First-principles data

| Compound | Space group | System | Theory | Surface formation energy [J m⁻²] |
|---|---|---|---|---|
| YRhIn | P-62m | (10-10) surface, ending in Y over Rh | r2SCAN | 1.4 |